Calculated properties

- Ga4As2BiP (I-4), +0.8% biaxial strain in the (110) plane: r2SCAN lattice constant a 5.788 Å, lattice constant c 11.64 Å, density 5.697 g/cm³, mean distance to the nearest neighbour 2.463 Å, shortest distance from Ga to its first shell of neighbours 2.411 Å, longest distance from Ga to its first shell of neighbours 2.678 Å
- Sr2IrH5 (I4mm), uniaxially strained by +3.6% along [001]: PBEsol energy relative to the unstrained cell 4.062 meV/atom, uniaxial stress, positive in tension 2.945 GPa
- BaMgO2 (P3121): SevenNet-0 (machine-learned potential) (remark: without LO-TO splitting) top optical phonon 596 cm⁻¹
- Pb2SbI (R-3m): PET-OMAD-S (machine-learned potential) (remark: without LO-TO splitting) top optical phonon 108 cm⁻¹
- ordered Cd0.5Hg0.5S (Pmc21): HSE06 volume 25.7 Å³ per atom
- w-boron nitride, +0.75% [11-20]/[1-100] shear strain: DD-r2SCANH calculated band gap 7.39 eV [measured: unstrained BN (hexagonal, P63/mmc): band gap = 6.4 eV (approximate)]
- RbCaH2F (P4/mmm): RPA@r2SCAN energy of formation -1.55 eV per atom
- FrKF2 (R-3m), (0001) biaxial strain, ε∥ = -3.6%, ε⊥ = 0: r2SCAN energy relative to the unstrained cell 13.74 meV/atom, mean in-plane stress, positive in tension -2.832 GPa
- HgIn2Se2Te2 (C2): rMGGAC calculated smallest direct gap 1.571 eV
- MgMoSe4 (P2/c): WC density of states within about 0.4 eV of the Fermi level 0.500 states/eV per atom
- YHgO6I (P312): PBEsol lowest optical phonon at the zone centre (negative if imaginary) -26.65 cm⁻¹, mean electronic relative permittivity 4.534, long-wavelength refractive index (mean over directions) 2.129, birefringence (extraordinary less ordinary index) -0.151
- CaAg2SiSTe3 (Cm): HSE06 volume 30.0 Å³ per atom